DFT (r2SCAN) run on MnGaSn (space group I4/mmm) finished: crystal density = 7.13 g/cc, energy above the convex hull of competing phases = 77 meV/atom, cohesion energy = 3.19 eV atom⁻¹, N(E_F) = 0.45 per eV per atom
DFT (r2SCAN) run on Au2Ga3 (space group P6_3/mmc) finished: crystal density = 10.66 g/cc, energy above the convex hull of competing phases = 1 meV/atom, cohesion energy = 3.29 eV atom⁻¹, N(E_F) = 0.27 per eV per atom